First-principles data

rev-vdW-DF2 run on MoO2I2 adsorbed on Si-terminated tetragonal MoSi2(112) (remark: the surface itself rearranges; some starts fell apart, so it may be short-lived) finished: longest Mo-O bond length within the adsorbate = 2.31 Å